Calculated properties

kesterite-type CZTSe, iodine incorporated on the selenium sublattice, 1 in 20; r2SCAN+D3(BJ) (remark: doubtful); net spin moment of the cell: 0.250 μB; largest spin moment on one atom: 0.042 μB